Ag$_2$InLa$_4$Zn (R-3m, No. 166)
functional: r2SCAN
mass density: 6.965 g/cc
mean nearest-neighbour distance: 3.248 angstrom
a: 5.441 angstrom
c-axis lattice parameter: 26.55 angstrom
average nearest-neighbor distance at the 8-coordinate Zn site: 3.256 angstrom

CaO$_5$Si$_2$ (Cmcm, No. 63)
functional: PBEsol
mass density: 2.875 g/cc
mean nearest-neighbour distance: 1.721 angstrom
a: 7.884 angstrom
b lattice parameter: 13.95 angstrom
c-axis lattice parameter: 3.703 angstrom
average nearest-neighbor distance at the 3-coordinate Si site: 1.651 angstrom

O$_7$Si$_2$VZr (C2, No. 5), spins alternating (001) planes
functional: r2SCAN
mass density: 4.001 g/cc
mean nearest-neighbour distance: 1.711 angstrom

Al$_2$NiPt (P4/mmm, No. 123)
functional: r2SCAN
mass density: 9.777 g/cc
mean nearest-neighbour distance: 2.539 angstrom
a: 2.973 angstrom
c-axis lattice parameter: 5.912 angstrom
minimum pair distance r$_{min}$ around Pt sites: 2.638 angstrom

AlSSbSi (P3m1, No. 156)
functional: r2SCAN+D3(BJ)
mass density: 3.414 g/cc
mean nearest-neighbour distance: 2.422 angstrom
a: 3.812 angstrom
c-axis lattice parameter: 8.074 angstrom
average nearest-neighbor distance at the 3-coordinate Sb site: 2.546 angstrom

Al$_2$InP$_3$ (Imm2, No. 44)
functional: r2SCAN
mass density: 3.286 g/cc
mean nearest-neighbour distance: 2.392 angstrom
a: 3.962 angstrom
b lattice parameter: 11.89 angstrom
c-axis lattice parameter: 5.614 angstrom
average nearest-neighbor distance at the 4-coordinate P site: 2.431 angstrom

Si2Ge3C (Cm)
functional: r2SCAN
mass density: 4.542 g/cc
mean nearest-neighbour distance: 2.103 angstrom
a: 12.19 angstrom
b lattice parameter: 3.629 angstrom
c-axis lattice parameter: 5.214 angstrom
interaxial angle β in the conventional cell: 115.0 degrees

As$_2$O$_6$Te (Aea2, No. 41)
functional: r2SCAN
mass density: 5.055 g/cc
mean nearest-neighbour distance: 1.851 angstrom
a: 4.839 angstrom
b lattice parameter: 19.02 angstrom
c-axis lattice parameter: 5.331 angstrom
average nearest-neighbor distance at the 6-coordinate As site: 2.384 angstrom

Ag$_2$BaPbSi (I4mm, No. 107)
functional: r2SCAN
mass density: 7.771 g/cc
mean nearest-neighbour distance: 2.831 angstrom
a: 4.722 angstrom
c-axis lattice parameter: 11.28 angstrom
average nearest-neighbor distance at the 5-coordinate Pb site: 2.895 angstrom

Au$_2$Lu$_3$Pt (P4/mmm, No. 123)
functional: r2SCAN
mass density: 14.75 g/cc
mean nearest-neighbour distance: 2.987 angstrom
a: 3.457 angstrom
c-axis lattice parameter: 10.49 angstrom
average first-shell bond length around the Lu site: 3.156 angstrom

AgLaO$_2$ (R-3m, No. 166)
functional: r2SCAN
mass density: 5.973 g/cc
mean nearest-neighbour distance: 2.137 angstrom
a: 3.814 angstrom
c-axis lattice parameter: 18.45 angstrom
average nearest-neighbor distance at the 6-coordinate La site: 2.434 angstrom

In$_2$NP (P3m1, No. 156), P3m1 order with 38% unlike pairs
functional: r2SCAN
mass density: 5.599 g/cc
mean nearest-neighbour distance: 2.285 angstrom
a: 3.848 angstrom
c-axis lattice parameter: 25.40 angstrom

PbW$_3$ (Pm-3n, No. 223)
functional: r2SCAN
mass density: 18.18 g/cc
mean nearest-neighbour distance: 2.664 angstrom
a: 5.175 angstrom
average nearest-neighbor distance at the 12-coordinate Pb site: 2.893 angstrom

Bi$_2$P$_2$Ti$_3$Zr (P3m1, No. 156)
functional: r2SCAN
mass density: 7.574 g/cc
mean nearest-neighbour distance: 2.588 angstrom
a: 3.725 angstrom
c-axis lattice parameter: 13.04 angstrom
average nearest-neighbor distance at the 3-coordinate Ti site: 2.464 angstrom

Ag$_2$AlCu (P4/mmm, No. 123)
functional: PBEsol
mass density: 8.559 g/cc
mean nearest-neighbour distance: 2.745 angstrom
a: 3.945 angstrom
c-axis lattice parameter: 3.817 angstrom
average nearest-neighbor distance at the 12-coordinate Ag site: 2.760 angstrom

Sn3Te (I-4)
functional: PBEsol
mass density: 7.105 g/cc
mean nearest-neighbour distance: 3.065 angstrom
a: 11.91 angstrom
c-axis lattice parameter: 6.375 angstrom
average first-shell bond length around the Sn site: 3.525 angstrom

EuZnGa2 (Cmcm)
functional: PBEsol
mass density: 7.735 g/cc
mean nearest-neighbour distance: 2.724 angstrom
a: 4.508 angstrom
b lattice parameter: 10.33 angstrom
c-axis lattice parameter: 6.579 angstrom
average nearest-neighbor distance at the 17-coordinate Eu site: 3.299 angstrom

cubic perovskite O$_3$SiSr, -1% biaxial strain in the (001) plane
functional: HSE06
mass density: 5.636 g/cc
mean nearest-neighbour distance: 1.965 angstrom
minimum first-shell coordination distance d$_{min}$ of Si: 1.808 angstrom
d$_{max}$ from Si to its first coordination shell: 1.844 angstrom
(001) out-of-plane strain: 0.972 %
experimental value: unstrained O3SiSr (monoclinic, C2/c): density = 3.65 g/cm³

Se$_8$Sn$_3$W (P3m1, No. 156)
functional: r2SCAN+rVV10
mass density: 6.462 g/cc
mean nearest-neighbour distance: 2.668 angstrom
a: 3.728 angstrom
c-axis lattice parameter: 25.01 angstrom
average nearest-neighbor distance at the 6-coordinate W site: 2.607 angstrom

CdCu$_4$O$_5$ (I4/mmm, No. 139)
functional: r2SCAN
mass density: 7.266 g/cc
mean nearest-neighbour distance: 2.010 angstrom
a: 3.108 angstrom
c-axis lattice parameter: 21.12 angstrom
average nearest-neighbor distance at the 6-coordinate Cu site: 2.149 angstrom

As$_2$In$_3$NaSe$_2$ (P-4m2, No. 115)
functional: PBEsol
mass density: 4.763 g/cc
mean nearest-neighbour distance: 2.651 angstrom
a: 4.266 angstrom
c-axis lattice parameter: 12.94 angstrom
average nearest-neighbor distance at the 4-coordinate Na site: 2.847 angstrom

Pt16BiAs (C2/m)
functional: PBEsol
mass density: 20.18 g/cc
mean nearest-neighbour distance: 2.764 angstrom
a: 9.292 angstrom
b lattice parameter: 8.428 angstrom
c-axis lattice parameter: 7.898 angstrom
interaxial angle β in the conventional cell: 115.0 degrees

Co$_6$TaTi$_5$ (Cmmm, No. 65)
functional: r2SCAN
mass density: 7.907 g/cc
mean nearest-neighbour distance: 2.588 angstrom
a: 4.242 angstrom
b lattice parameter: 12.72 angstrom
c-axis lattice parameter: 6.022 angstrom
average first-shell bond length around the Ti site: 2.691 angstrom

C$_6$Si$_5$Zr (P-4m2, No. 115)
functional: r2SCAN
mass density: 3.733 g/cc
mean nearest-neighbour distance: 1.920 angstrom
a: 3.152 angstrom
c-axis lattice parameter: 13.59 angstrom
average nearest-neighbor distance at the 4-coordinate Zr site: 2.141 angstrom